DFT results

Task: estimate the DFT (PBEsol) result for a slab model of the (001) surface of Fe5 Ge1 Ni6 (ca. 10 Å thick, in the ordered crystal's own setting).
Answer: D(E) averaged from about 0.2 eV below to about 0.2 eV above EF 0.869 states/eV per atom, spin polarisation of the electronic states near the Fermi level -48.97 % and largest atomic spin magnetic moment 2.975 μ_B

Task: estimate the WC result for a (001) film of YRuSn2 (about 11 Å thick (on the ordered crystal's own axes)).
Answer: D(E) averaged from about 0.2 eV below to about 0.2 eV above EF 0.583 states/eV per atom

Task: estimate the HSE06 hybrid DFT result for hexagonal Ag1 Ga1 Sc1 (space group P-62m, no. 189).
Answer: D(E) averaged from about 0.2 eV below to about 0.2 eV above EF 0.241 states/eV per atom

Q: What does HSE06 hybrid DFT give for the (001) orthorhombic Rh2 Sn1 surface (space group Pnma, no. 62) (slab thickness = 16.0 Å)?
A: The D(E) averaged from about 0.2 eV below to about 0.2 eV above EF is 0.569 states/eV per atom.

Task: estimate the HSEsol result for the (10-10) rhombohedral Al1 Mg1 Y4 Zn2 surface (space group R-3m, no. 166) (slab thickness = 7.3 Å).
Answer: D(E) averaged from about 0.2 eV below to about 0.2 eV above EF 0.790 states/eV per atom

Task: estimate the r2SCAN meta-GGA result for rhombohedral Ir3 Pt1 (space group R-3m, no. 166).
Answer: D(E) averaged from about 0.2 eV below to about 0.2 eV above EF 1.026 states/eV per atom and Fermi-surface average of vF 5.488 10⁵ m/s

Task: estimate the HISS+SOC result for a slab model of the (010) surface of Au1 Ca2 Pd1 (film thickness ~9 Å, plane indexed on the ordered lattice, Pt replacing the outermost Au atoms).
Answer: D(E) averaged from about 0.2 eV below to about 0.2 eV above EF 0.278 states/eV per atom

Task: estimate the DFT (PBEsol) result for rhombohedral In5 S2 Se1 Te2 (space group R-3m, no. 166) (remark: doubtful).
Answer: D(E) averaged from about 0.2 eV below to about 0.2 eV above EF 0.416 states/eV per atom

Q: What does DFT (PBEsol) give for the (10-10) rhombohedral Au1 Co1 Sn4 surface (space group R-3m, no. 166) (slab thickness = 7.7 Å)?
A: The D(E) averaged from about 0.2 eV below to about 0.2 eV above EF is 0.606 states/eV per atom.

Task: estimate the HISS result for the (010) surface of TiCu3O4 (space group Cm) (4.4 Å film).
Answer: D(E) averaged from about 0.2 eV below to about 0.2 eV above EF 0.248 states/eV per atom

Task: estimate the SCAN+rVV10 result for tetragonal Nb1 Pd1 Ta1 (space group P4/nmm, no. 129).
Answer: D(E) averaged from about 0.2 eV below to about 0.2 eV above EF 0.736 states/eV per atom

Q: What does r2SCAN meta-GGA give for the (110) tetragonal Ag1 Pt4 Zn5 surface (space group P4/mmm, no. 123) (slab thickness = 8.0 Å)?
A: The D(E) averaged from about 0.2 eV below to about 0.2 eV above EF is 0.362 states/eV per atom.

Task: estimate the HSEsol result for a 2D form of monoclinic Nb1 S4 Te2 W2 (space group Cm, no. 8) (1 monolayer).
Answer: D(E) averaged from about 0.2 eV below to about 0.2 eV above EF 0.258 states/eV per atom

Q: What does HSE06 hybrid DFT give for a slab model of the (100) surface of Pd2 Zn5 (≈13-Å-thick layer)?
A: The D(E) averaged from about 0.2 eV below to about 0.2 eV above EF is 0.301 states/eV per atom.

Q: What does TM give for the (100) tetragonal Al2 Ga2 Yb1 surface (space group I4/mmm, no. 139) (slab thickness = 6.2 Å) (remark: doubtful: the cell isn't fully relaxed)?
A: The D(E) averaged from about 0.2 eV below to about 0.2 eV above EF is 0.459 states/eV per atom.

Q: What does r²SCAN+D3(BJ) give for the (101) tetragonal V8 W1 surface (space group I4/mmm, no. 139) (slab thickness = 8.5 Å)?
A: The D(E) averaged from about 0.2 eV below to about 0.2 eV above EF is 1.302 states/eV per atom.